Calculated properties

## monoclinic VGe$_2$O$_6$ (space group C2/c, #15), (001) facet, film thickness 10.4 Å
HSE results
remark: doubtful: the run may have ended in a false, metastable or unconverged electronic or spin state
workfunction: 7.45 eV

## tetragonal Ir-Ni-Cu compound IrNiCu$_4$ (space group P4/mmm, #123), (101) facet, film thickness 10.1 Å
DFT-LDA results
workfunction: 5.08 eV